First-principles data

| formula | case | method | remark | result |
|---|---|---|---|---|
| bare (100) face of MgO | F atom (bonded to W, and to Mg of the surface; one of 4 alike) of intact adsorbed WF6, coverage 0.71 per nm² | r2SCAN ΔSCF on r2SCAN+rVV10 geometries | not checked against measurements; a bond of the surface opens | initial-state part of the F 1s shift (relative to F bonded to W in gaseous WF6) -1.83 eV |
| bare a-InGaZnO4 | F atom (bonded to Mo; one of 4 alike) of intact adsorbed MoF6, coverage 0.86 per nm² | r2SCAN ΔSCF on r2SCAN+rVV10 geometries | not checked against measurements; one small patch, and a learned potential made the glass; partly dissociated, with a bond stretched by over 18%; a bond of the surface opens | initial-state part of the F 1s shift (relative to F bonded to Mo in gaseous MoF6) -0.61 eV |
| OH-terminated amorphous HfO2 (6.7 OH nm⁻²) | F atom (in ClF, which has no bond to the surface; bonded to Cl; accepting an H bond from O) of reacted ClF3 (split into ClF (with no bond to the surface) and 2 × F (on Hf)), coverage 0.84 per nm² | r2SCAN ΔSCF on r2SCAN+rVV10 geometries | not checked against measurements; one small patch, and a learned potential made the glass; other products may be lower | initial-state part of the F 1s shift (relative to F bonded to Cl in gaseous ClF3, the mean over its unlike such atoms) -1.82 eV |
| clean Si(100)-p(2×2) with buckled dimers | F atom (in C4F6, which has no bond to the surface; bonded to C; F-C 1.30 Å; one of 2 alike) of reacted octafluorocyclobutane (split into C4F6 (with no bond to the surface) and 2 × F (on Si)), coverage 0.85 per nm² | r2SCAN ΔSCF on r2SCAN+rVV10 geometries | not checked against measurements; other products may be lower | initial-state part of the F 1s shift (relative to F bonded to C in gaseous C4F8) 0.49 eV |
| clean Ir(111) surface | F atom (bonded to Mo; F-Mo 1.86 Å) of intact adsorbed MoF6, coverage 0.98 per nm² | r2SCAN ΔSCF on r2SCAN+rVV10 geometries | not checked against measurements; partly dissociated, with a bond stretched by over 18% | initial-state part of the F 1s shift (relative to F bonded to Mo in gaseous MoF6, after adding the adsorbate-free surface's work function) -1.96 eV |
| a-Al2O3 (7.2 F/nm²) | F atom (bonded to W; one of 3 alike) of intact adsorbed WF6, coverage 0.90 per nm² | r2SCAN ΔSCF on r2SCAN+rVV10 geometries | not checked against measurements; one small patch, and a learned potential made the glass; the surface is metastable, as it has a lower form; a bond of the surface opens | initial-state part of the F 1s shift (relative to F bonded to W in gaseous WF6) 0.07 eV |
| clean NiSi(010) slab (Miller indices referred to the Pnma cell with b shortest) | F atom (in C4F6, which has no bond to the surface; bonded to C; F-C 1.34 Å; one of 4 alike) of reacted octafluorocyclobutane (split into C4F6 (with no bond to the surface) and 2 × F (on Si)), coverage 0.89 per nm² | r2SCAN ΔSCF on r2SCAN+rVV10 geometries | not checked against measurements; the thin slab distorts; the surface is metastable, as it has a lower form; other products may be lower | initial-state part of the F 1s shift (relative to F bonded to C in gaseous C4F8, after adding the adsorbate-free surface's work function) -0.46 eV |
| amorphous Si3N4 with areal densities of 4.3 × 10¹⁴ NH2/cm² and 4.3 × 10¹⁴ NH/cm² | F atom (bonded to W; one of 5 alike) of intact adsorbed WF6, coverage 0.86 per nm² | r2SCAN ΔSCF on r2SCAN+rVV10 geometries | not checked against measurements; one small patch, and a learned potential made the glass; the surface is metastable, as it has a lower form; partly dissociated, with a bond stretched by over 18% | initial-state part of the F 1s shift (relative to F bonded to W in gaseous WF6) -2.67 eV |
| (111) face of TiN with a full O adlayer, one-third H-capped, occupying the positions of the missing next N layer | F atom (bonded to Hf) of intact adsorbed HfF4, coverage 1.08 per nm² | r2SCAN ΔSCF on r2SCAN+rVV10 geometries | not checked against measurements; an idealized termination | initial-state part of the F 1s shift (relative to F bonded to Hf in gaseous HfF4, after adding the adsorbate-free surface's work function) -2.25 eV |
| bare TiO2 anatase (101) surface | F atom (in F5Mo; bonded to Mo; F-Mo 1.81 Å; one of 2 alike) of reacted MoF6 (split into F5Mo (on O and Ti) and F (on Ti)), coverage 0.86 per nm² | r2SCAN ΔSCF on r2SCAN+rVV10 geometries | not checked against measurements; other products may be lower | initial-state part of the F 1s shift (relative to F bonded to Mo in gaseous MoF6) -0.33 eV |